Simulation summary

HSE predicts that interstitial O near the interface of SiO2 on Si(110) (1.7 Å into the Si from interface 1, bonded to 2 Si at charge 0, bonded to 2 Si at charge -2) (remark: one site in one model; its rebonding leaves an atom further out short of a bond; its depth differs with its charge; this method missed its lab check) has an isotropic Si-29 hyperfine coupling of the atom with the most spin (charge state -1) of -273.1 MHz.

HSE gives interstitial H atom in the vicinity of the a-Al2O3/a-SiO2 interface (4.3 Å into the amorphous SiO2 from interface 2, bonded to 1 O at charge +1, bonded to 1 Si at charge -1) (remark: one site in one model; its rebonding leaves an atom further out short of a bond; the H stays a proton, with its electrons on the stack's own atoms; this method missed its lab check) an isotropic Si-29 hyperfine coupling of the atom with the most spin (charge state 0) of -1167.5 MHz.

HSE gives Si on C's site near the interface of SiO2 on 4H-SiC(11-20) (0.5 Å into the 4H-SiC from interface 1, at a site bonded to 4 Si) (remark: one site in one model; involves a charge that breaks a bond of the interface's own; this method missed its lab check) an isotropic Si-29 hyperfine coupling of the atom with the most spin (charge state +1) of -292.6 MHz.

HSE predicts that N on Si's site near the interface of pseudomorphic Si0.75Ge0.25 on Si(001) (0.3 Å into the Si from interface 1, at a site bonded to 4 Si) (remark: one site in one model; this method missed its lab check) has an isotropic Si-29 hyperfine coupling of the atom with the most spin (charge state 0) of -248.4 MHz.

HSE gives a Si vacancy near the interface of Si4O5N2 on Si(001) (1.0 Å into the Si from interface 1, at a site bonded to 1 O + 3 Si) (remark: one site in one model; this method missed its lab check) an isotropic Si-29 hyperfine coupling of the atom with the most spin (charge state +1) of -219.5 MHz.

HSE gives a vacant O site near the interface between SiO2 and relaxed Si0.75Ge0.25(001) (3.1 Å into the amorphous SiO2 from interface 1, at a site bonded to 2 Si) (remark: one site in one model; this method missed its lab check) an isotropic Si-29 hyperfine coupling of the atom with the most spin (charge state +1) of -1198.0 MHz.

HSE predicts that a Ge vacancy near the SiO2/strained Si0.5Ge0.5(001) interface (in-plane lattice parameter of Si) (4.9 Å into the Si0.5Ge0.5 from interface 2, at a site bonded to 2 Ge + 2 Si) (remark: one site in one model; this method missed its lab check) has an isotropic Si-29 hyperfine coupling of the atom with the most spin (charge state -3) of -304.2 MHz.

HSE gives Si replacing a dangling-bond Al atom whose three back-bonds go to N, near the Si3N4/Al0.25Ga0.75N interface on the polar faces of Al0.25Ga0.75N (0.7 Å into the Al0.25Ga0.75N from interface 1, the metal face, (0001), of Al0.25Ga0.75N against Si3N4) (remark: one site in one model; this method missed its lab check) an isotropic Si-29 hyperfine coupling of the atom with the most spin (charge state +1) of -663.3 MHz.

HSE predicts that an O vacancy near an interface of the ZrO2/SiO2/Si(001) stack (2.7 Å into the amorphous SiO2 from interface 3, the second interface of SiO2 with ZrO2, at a site bonded to 1 Si + 1 Zr) (remark: one site in one model; this method missed its lab check) has an isotropic Si-29 hyperfine coupling of the atom with the most spin (charge state +1) of -677.6 MHz.